With r²SCAN + Boltzmann transport with a constant relaxation time, we obtain for epsilon-TaN (No. 189) (geometry optimized at the r²SCAN level) (remark: this method missed its lab check on Hall coefficients for a constant mean free path; the mean Hall coefficient's sign depends on the scattering that is assumed) an ordinary low-field Hall coefficient R_H for B ∥ a at 295 K (negative for electrons) of 5.70 ×10⁻¹⁰ m³/C, a normal Hall coefficient at 295 K in a weak magnetic field parallel to c (negative for n-type conduction) of -2.18 ×10⁻¹⁰ m³/C and an ordinary Hall coefficient R_0 in the weak-field limit at 295 K, averaged over directions (negative for electron-like carriers) of 3.07 ×10⁻¹⁰ m³/C. With HSE06 + Boltzmann transport with a constant mean free path, we obtain for bcc Ca (geometry optimized at the r²SCAN level) (remark: the same calculation in r2SCAN missed its lab check; the lattice has imaginary phonons at 295 K in one or more functionals) a low-field Hall coefficient R_0 at T = 295 K of -1.36 ×10⁻¹⁰ m³/C. With PBEsol + Boltzmann transport with electron-phonon scattering, we obtain for tetragonal ScCu2 (No. 139) (remark: the same calculation in r2SCAN missed its lab check on Hall coefficients for a constant mean free path) an ordinary low-field Hall coefficient R_H for B ∥ a at 295 K (negative for electrons) of -2.12 ×10⁻¹⁰ m³/C, a normal Hall coefficient at 295 K in a weak magnetic field parallel to c (negative for n-type conduction) of 1.50 ×10⁻¹⁰ m³/C, an ordinary Hall coefficient R_0 in the weak-field limit at 295 K, averaged over directions (negative for electron-like carriers) of -0.908 ×10⁻¹⁰ m³/C and a phonon-limited Hall mobility at 295 K from direction-averaged transport coefficients of 7.7 cm² V⁻¹ s⁻¹. With r²SCAN + Boltzmann transport with a constant relaxation time, we obtain for orthorhombic SrAuCd (No. 62) (at the r2SCAN equilibrium geometry, lattice constants ordered b < a < c) (remark: this method missed its lab check on Hall coefficients for a constant mean free path) an ordinary low-field Hall coefficient R_H for B ∥ a at 295 K (negative for electrons) of 4.79 ×10⁻¹⁰ m³/C, an ordinary Hall coefficient for B ∥ b and ω_cτ ≪ 1 at 295 K (R_H < 0 for electrons) of -4.28 ×10⁻¹⁰ m³/C, a normal Hall coefficient at 295 K in a weak magnetic field parallel to c (negative for n-type conduction) of 0.523 ×10⁻¹⁰ m³/C and an ordinary Hall coefficient R_0 in the weak-field limit at 295 K, averaged over directions (negative for electron-like carriers) of 0.342 ×10⁻¹⁰ m³/C. With PBEsol + Boltzmann transport with a constant mean free path, we obtain for Hf3Cu4Si4 (Immm) (r2SCAN structure, axes a < b < c) (remark: the same calculation in r2SCAN missed its lab check) an ordinary low-field Hall coefficient R_H for B ∥ a at 295 K (negative for electrons) of -1.14 ×10⁻¹⁰ m³/C, an ordinary Hall coefficient for B ∥ b and ω_cτ ≪ 1 at 295 K (R_H < 0 for electrons) of 2.70 ×10⁻¹⁰ m³/C, a normal Hall coefficient at 295 K in a weak magnetic field parallel to c (negative for n-type conduction) of 5.86 ×10⁻¹⁰ m³/C and an ordinary Hall coefficient R_0 in the weak-field limit at 295 K, averaged over directions (negative for electron-like carriers) of 2.47 ×10⁻¹⁰ m³/C. With PBEsol + Boltzmann transport with a constant relaxation time, we obtain for orthorhombic LaNiC2 (No. 38) (r2SCAN-relaxed structure, a < b < c) (remark: the same calculation in r2SCAN missed its lab check on Hall coefficients for a constant mean free path; a component's sign depends on the scattering that is assumed; so anisotropic that a polycrystal's value can lie far from the mean) an ordinary low-field Hall coefficient R_H for B ∥ a at 295 K (negative for electrons) of 4.85 ×10⁻¹⁰ m³/C, an ordinary Hall coefficient for B ∥ b and ω_cτ ≪ 1 at 295 K (R_H < 0 for electrons) of 0.193 ×10⁻¹⁰ m³/C, a normal Hall coefficient at 295 K in a weak magnetic field parallel to c (negative for n-type conduction) of -0.665 ×10⁻¹⁰ m³/C and an ordinary Hall coefficient R_0 in the weak-field limit at 295 K, averaged over directions (negative for electron-like carriers) of 1.46 ×10⁻¹⁰ m³/C. Calculations on monoclinic RhZn13 (No. 12) (r2SCAN-relaxed structure, c < b < a) with HSE06 + Boltzmann transport with a constant relaxation time (remark: the same calculation in r2SCAN missed its lab check on Hall coefficients for a constant mean free path; a component's sign depends on the scattering that is assumed) yield an ordinary Hall coefficient R_0 in the weak-field limit at 295 K, averaged over directions (negative for electron-like carriers) of 1.72 ×10⁻¹⁰ m³/C. Calculations on tetragonal Zr2Au (No. 139) (geometry optimized at the r²SCAN level) with PBEsol + Boltzmann transport with a constant relaxation time (remark: the same calculation in r2SCAN missed its lab check on Hall coefficients for a constant mean free path; the lattice has imaginary phonons at 295 K in one or more functionals) yield an ordinary low-field Hall coefficient R_H for B ∥ a at 295 K (negative for electrons) of 6.17 ×10⁻¹⁰ m³/C, a normal Hall coefficient at 295 K in a weak magnetic field parallel to c (negative for n-type conduction) of 1.29 ×10⁻¹⁰ m³/C and an ordinary Hall coefficient R_0 in the weak-field limit at 295 K, averaged over directions (negative for electron-like carriers) of 4.54 ×10⁻¹⁰ m³/C. Calculations on La3Pt3Bi4 (I-43d) (r2SCAN structure) with r²SCAN + Boltzmann transport with a constant mean free path (remark: this method missed its lab check; without dispersion, so weakly bound layers or chains may lie too far apart) yield a low-field Hall coefficient R_0 at T = 295 K of -6.31 ×10⁻¹⁰ m³/C. With LAK + Boltzmann transport with a constant relaxation time, we obtain for orthorhombic SrPdTl2 (No. 63) (relaxed using the r2SCAN functional, a the shortest axis and b the longest) (remark: the same calculation in r2SCAN missed its lab check on Hall coefficients for a constant mean free path; a component's sign depends on the scattering that is assumed) an ordinary low-field Hall coefficient R_H for B ∥ a at 295 K (negative for electrons) of -1.65 ×10⁻¹⁰ m³/C, an ordinary Hall coefficient for B ∥ b and ω_cτ ≪ 1 at 295 K (R_H < 0 for electrons) of 0.717 ×10⁻¹⁰ m³/C, a normal Hall coefficient at 295 K in a weak magnetic field parallel to c (negative for n-type conduction) of 0.274 ×10⁻¹⁰ m³/C and an ordinary Hall coefficient R_0 in the weak-field limit at 295 K, averaged over directions (negative for electron-like carriers) of -0.218 ×10⁻¹⁰ m³/C. With PBEsol + Boltzmann transport with a constant mean free path, we obtain for tetragonal SrRh2P2 (No. 139) (geometry optimized at the r²SCAN level) (remark: the same calculation in r2SCAN missed its lab check; the mean Hall coefficient's sign depends on the scattering that is assumed) an ordinary low-field Hall coefficient R_H for B ∥ a at 295 K (negative for electrons) of -0.510 ×10⁻¹⁰ m³/C, a normal Hall coefficient at 295 K in a weak magnetic field parallel to c (negative for n-type conduction) of -1.47 ×10⁻¹⁰ m³/C and an ordinary Hall coefficient R_0 in the weak-field limit at 295 K, averaged over directions (negative for electron-like carriers) of -0.831 ×10⁻¹⁰ m³/C. With r²SCAN+SOC + Boltzmann transport with a constant relaxation time, we obtain for orthorhombic YPdGe (No. 44) (relaxed using the r2SCAN functional, a the shortest axis and b the longest) (remark: the same calculation in r2SCAN missed its lab check on Hall coefficients for a constant mean free path; so anisotropic that a polycrystal's value can lie far from the mean) an ordinary low-field Hall coefficient R_H for B ∥ a at 295 K (negative for electrons) of 5.78 ×10⁻¹⁰ m³/C, an ordinary Hall coefficient for B ∥ b and ω_cτ ≪ 1 at 295 K (R_H < 0 for electrons) of 14.5 ×10⁻¹⁰ m³/C, a normal Hall coefficient at 295 K in a weak magnetic field parallel to c (negative for n-type conduction) of 10.7 ×10⁻¹⁰ m³/C and an ordinary Hall coefficient R_0 in the weak-field limit at 295 K, averaged over directions (negative for electron-like carriers) of 10.3 ×10⁻¹⁰ m³/C.